Formula & Symmetry & Method & Result \\
\hline
Sn2SiS4 & P2_1/c & r2SCAN and r2SCAN+rVV10 & electronic dielectric constant 7.32; ionic dielectric constant ε_ion 14.6; n 2.71; double refraction 0.162; reflectance in the transparent region below the gap 0.212; electronic polarisability 27.7 Å³ per formula unit \\
GaSiSe & R-3m & r2SCAN+rVV10 & single-axis rms displacement u_rms (Ga, 298 K) 0.100 Å; single-axis rms displacement u_rms (Si, 298 K) 0.091 Å; single-axis rms displacement u_rms (Se, 298 K) 0.097 Å \\